DFT results

Si (space group P63/mmc), hexagonal-diamond structure, in tension along [2-1-10], other stresses relaxed by r²SCAN → shortest Si–Si bond length at peak stress among bonds present in the unstrained crystal 2.36 Å, maximum Si-Si distance at maximum stress among pairs that are neighbors at zero strain 2.60 Å